YRh2Ga (#166) | r²SCAN | mean Bader effective charge QB of Y 1.68 e | mean Bader effective charge QB of Rh -0.97 e | mean Bader effective charge QB of Ga 0.26 e
TaNi2B2 (#36) | r²SCAN | mean Bader effective charge QB of Ta 1.69 e | mean Bader effective charge QB of Ni -0.21 e | mean Bader effective charge QB of B -0.63 e
V3MnFe (#12) | r²SCAN | mean Bader effective charge QB of V 0.56 e | mean Bader effective charge QB of Mn -0.81 e | mean Bader effective charge QB of Fe -0.86 e
Au6ZnGe (#139) | r²SCAN | mean Bader effective charge QB of Au -0.20 e | mean Bader effective charge QB of Zn 0.69 e | mean Bader effective charge QB of Ge 0.52 e
Mn5Si2O10 (P21/c) | r2SCAN+U | mean Bader effective charge QB of Mn 1.67 e | mean Bader effective charge QB of Si 3.30 e | mean Bader effective charge QB of O -1.49 e
La5AgBi3 (#193) | r2SCAN+rVV10 | mean Bader effective charge QB of La 1.15 e | mean Bader effective charge QB of Ag -0.92 e | mean Bader effective charge QB of Bi -1.62 e
Ba2AgAu3Sb4 (#115) | r2SCAN+rVV10 | mean Bader effective charge QB of Ba 1.34 e | mean Bader effective charge QB of Ag -0.14 e | mean Bader effective charge QB of Au -0.76 e | mean Bader effective charge QB of Sb -0.06 e
LiFe2Br6 (#15) | r2SCAN+U+rVV10 | mean Bader effective charge QB of Li 0.90 e | mean Bader effective charge QB of Fe 1.31 e | mean Bader effective charge QB of Br -0.59 e
Co2Ti3Sb(PO4)6 (#1) | r2SCAN+U | mean Bader effective charge QB of Co 1.52 e | mean Bader effective charge QB of Ti 2.39 e | mean Bader effective charge QB of Sb 2.14 e | mean Bader effective charge QB of P 3.90 e | mean Bader effective charge QB of O -1.49 e
Ti5RhIr4 (#123) | r²SCAN | mean Bader effective charge QB of Ti 1.52 e | mean Bader effective charge QB of Rh -1.38 e | mean Bader effective charge QB of Ir -1.55 e
Rb2Li3AlO4 (#72) | r²SCAN | mean Bader effective charge QB of Rb 0.82 e | mean Bader effective charge QB of Li 0.87 e | mean Bader effective charge QB of Al 2.52 e | mean Bader effective charge QB of O -1.70 e
Cs5TlPb8 (#166) | r²SCAN | mean Bader effective charge QB of Cs 0.70 e | mean Bader effective charge QB of Tl -0.21 e | mean Bader effective charge QB of Pb -0.41 e
Pd2Pt3Ag (P4/mmm) | r²SCAN | mean Bader effective charge QB of Pd 0.15 e | mean Bader effective charge QB of Pt -0.18 e | mean Bader effective charge QB of Ag 0.25 e
Nb9W (#11) | r²SCAN | mean Bader effective charge QB of Nb 0.10 e | mean Bader effective charge QB of W -0.91 e
Mg2IrPt (#123) | r²SCAN | mean Bader effective charge QB of Mg 1.62 e | mean Bader effective charge QB of Ir -1.72 e | mean Bader effective charge QB of Pt -1.53 e
Cd3(TeO3)2Cl2 (#12) | r2SCAN+rVV10 | mean Bader effective charge QB of Cd 1.36 e | mean Bader effective charge QB of Te 2.28 e | mean Bader effective charge QB of Cl -0.70 e | mean Bader effective charge QB of O -1.20 e
SrTiF5 (#15) | r2SCAN+U | mean Bader effective charge QB of Sr 1.75 e | mean Bader effective charge QB of Ti 2.21 e | mean Bader effective charge QB of F -0.79 e
CaMnGe2 (P21/m) | r²SCAN | mean Bader effective charge QB of Ca 1.38 e | mean Bader effective charge QB of Mn 0.49 e | mean Bader effective charge QB of Ge -0.94 e
PrNb3O9 (#14) | r²SCAN | mean Bader effective charge QB of Pr 2.30 e | mean Bader effective charge QB of Nb 2.88 e | mean Bader effective charge QB of O -1.22 e
La2CoCu (#123) | r²SCAN | mean Bader effective charge QB of La 1.15 e | mean Bader effective charge QB of Co -1.19 e | mean Bader effective charge QB of Cu -1.10 e
ZnMn4O8 (R-3m) | r2SCAN+U | mean Bader effective charge QB of Zn 1.41 e | mean Bader effective charge QB of Mn 1.87 e | mean Bader effective charge QB of O -1.11 e
C16H10N4 (P-1) | r2SCAN+rVV10 | mean Bader effective charge QB of C 0.25 e | mean Bader effective charge QB of H 0.14 e | mean Bader effective charge QB of N -1.35 e
Ba4Bi2S (C2/m) | r2SCAN+rVV10 | mean Bader effective charge QB of Ba 1.26 e | mean Bader effective charge QB of Bi -1.77 e | mean Bader effective charge QB of S -1.50 e
Sc4SiC2S (#187) | r²SCAN | mean Bader effective charge QB of Sc 1.73 e | mean Bader effective charge QB of Si -1.18 e | mean Bader effective charge QB of C -2.18 e | mean Bader effective charge QB of S -1.38 e